DFT results

| Compound | Symmetry | Case | Method | Remark | Result |
|---|---|---|---|---|---|
| gaseous CBrI3 | - | name: bromotriiodomethane | CCSD(T)//ωB97X-D3(BJ) | - | vertical ionization potential 9.06 eV |
| Ni(CH$_3$N(CH$_3$)CH$_2$CHN(CH$_3$)CH$_3$)Cl$_2$ adsorbed on a (110)-oriented NiAl substrate with a mixed Al/Ni terminating layer | - | - | r2SCAN+rVV10//rev-vdW-DF2 | the same calculation in rev-vdW-DF2 missed its lab check; some starts fell apart, so it may be short-lived | formation energy referenced to solid Ni and gas-phase CH$_4$, NH$_3$, HCl and H$_2$ 3.92 eV |
| scandium trialuminide | Pm$\bar{3}$m | hafnium at the aluminum position (Hf$_{\mathrm{Al}}$) | r2SCAN meta-GGA | not checked against measurements | formation energy relative to the most stable Hf site in the extreme Al-rich limit, where a native defect has zero formation energy 3.65 eV; formation energy relative to the most stable Hf site in the extreme Sc-rich limit, where a native defect has zero formation energy 0.19 eV; defect formation energy relative to the lowest-energy Hf site, with chemical potentials halfway between their extremes 1.92 eV |
| beta-silicon nitride | - | defect pair of a silicon antisite on the nitrogen site and a nitrogen vacancy defect (Si$_{\mathrm{N}}$–Vac$_{\mathrm{N}}$), charge -3, spin 1/2, on the N site with 3 Si at a mean 1.74 Å and the N site with 3 Si at a mean 1.74 Å, about C1 symmetry, nucleus: Si with 4 N at 1.69 to 1.75 Å, 5.23 Å from the atom with the most spin | HSE06 hybrid DFT | the isotropic part lacks core polarization | ²⁹Si A-tensor principal component of least magnitude -48.2 MHz; intermediate-magnitude principal value of the ²⁹Si hyperfine tensor -48.3 MHz; ²⁹Si principal hyperfine coupling constant of largest magnitude -54.8 MHz |
| gas-phase reaction Sb(OMe)3 + NH3 → Sb(NH2)(OMe)2 + MeOH | - | - | ωB97M(2)//PBE0-D3(BJ) | not checked against measurements | enthalpy of reaction at 298 K 32.8 kJ/mol |
| extra Cs atom in organosilicate glass (SiCOH) with CH$_2$ as a quarter of its bridges | - | charge +1, mean over cells | r2SCAN meta-GGA | the glass is a bond-switching model | atoms-in-molecules charge of Cs at the migration TS 0.90 e; M$_{tot}$ (migration transition state) 0 Bohr magnetons; closest-atom distance from Cs in the transition-state configuration for migration 2.71 Å; saddle-point strain energy of the amorphous network during migration 0.93 eV |
| diamond-cubic Ge | Fd-3m | Pt on Ge's site, net spin 1 μB at charge +1 and 0 μB at charge 0 | HSE06 hybrid DFT | the spin is unsure; such barriers missed their lab check, and real ones can be far lower | nonradiative electron capture barrier in the Marcus approximation, charge state +1 before capture 1.05 eV; classical hole capture barrier at charge 0 from the configuration coordinate diagram 0.01 eV; Marcus barrier for valence-band hole capture by the 0 charge state 0.01 eV |
| P21/c monoclinic Hf$_{0.5}$Zr$_{0.5}$O$_2$ with cation-site Y (6.25%) and anion-site F (3.12%) | - | stress-free, one quasi-random Hf15Zr15Y2O62F2 cell | r2SCAN meta-GGA | not checked against measurements | energy relative to the polar orthorhombic Pca2_1 phase -47.0 meV per formula unit |
| hydrogen interstitial in the subsurface region of CoSi$_2$(111) (Si-terminated) | - | 2.0 H atoms/nm², most stable site up to 2.58 Å deep | RPBE on rescaled rev-vdW-DF2 geometries | the same calculation in rev-vdW-DF2 missed its lab check on pure metals; the thin clean slab is slightly more stable with its upper planes slid | incorporation energy of H with μ_H = ½ E(H$_2$) (gas-phase molecule, negative if exothermic) 0.89 eV; relative energy (on-surface hydrogen taken as zero) 1.14 eV |
| m-hafnia | - | interstitial boron atom (B$_{\mathrm{i}}$), net spin 0 μB at charge +1 and 1 μB at charge 0 | HISS | one charge is never the lowest (negative U); this method missed its lab check | charge-state transition level (+1/0) referenced to the VBM 5.70 eV; donor ionization energy (+1/0) 0.88 eV |
| CH$_2$CH$_2$CH$_2$CH$_2$CH$_2$CH$_2$ ring adsorbed on Mo(321) | - | - | rev-vdW-DF2 | this method missed its lab check on binding energies | ΔG$_{ads}$ (harmonic approximation, 200 °C, 10 Pa) 0.44 eV; ΔG$_{ads}$ (harmonic approximation, 300 °C, 10 Pa) 0.67 eV; ΔG$_{ads}$ (harmonic approximation, 400 °C, 10 Pa) 0.90 eV |
| La,Al-codoped t-HfO$_2$ (P42/nmc) with 6.25% La and 6.25% Al on the cation sublattice and 3.12% of O sites vacant for charge compensation | - | stress-free, one quasi-random Hf28La2Al2O62 cell | r2SCAN meta-GGA | not checked against measurements; the tetragonal cell is distorted, and is tetragonal only on average | smallest pseudocubic lattice constant 5.089 Å; second-longest pseudocubic lattice parameter 5.102 Å; longest cell edge in the pseudocubic setting 5.167 Å |
| amorphous In-Ga-Zn oxide (In:Ga:Zn = 4:2:3) | - | Zn atom (bonded to 4 O at 1.91 to 2.09 Å), defect-free, quenched sample 6 | r2SCAN with semicore states | such values missed their lab check; a learned potential made the glass | QCC C_Q for Zn-67 -22.5 MHz |
| isolated neutral N–Pb diatomic system | - | lowest electronic state found, relative to the separate atoms | scalar-relativistic Hartree-Fock | not checked against measurements | interatomic potential at 0.2 Å 9046.7 eV; interatomic potential at 0.25 Å 5640.5 eV; interatomic potential at 0.3 Å 3674.3 eV; interatomic potential at 0.35 Å 2482.3 eV; interatomic potential at 0.4 Å 1743.0 eV; interatomic potential at 0.45 Å 1261.0 eV |
| gaseous GaCl2(OSiH3) | - | name: dichloro(siloxo)gallium | ωB97M-V//ωB97X-D3(BJ) | - | Ga 4s character of the excess-electron orbital in the relaxed anion 36 %; Cl 3p character of the excess-electron orbital in the relaxed anion 24 %; Ga 4p character of the excess-electron orbital in the relaxed anion 24 %; O 2p character of the excess-electron orbital in the relaxed anion 6 %; excess-electron orbital weight outside the occupied free-atom shells (relaxed anion) 7 %; rms radius of the added electron's orbital at the anion equilibrium geometry 2.0 Å |
| atomic Zn adsorbed on Ir(111) | - | - | RPBE//rev-vdW-DF2 | the same calculation in rev-vdW-DF2 missed its lab check on binding energies | ΔG$_{ads}$ (harmonic approximation, 200 °C, 10 Pa) -0.29 eV; ΔG$_{ads}$ (harmonic approximation, 300 °C, 10 Pa) -0.09 eV; ΔG$_{ads}$ (harmonic approximation, 400 °C, 10 Pa) 0.11 eV |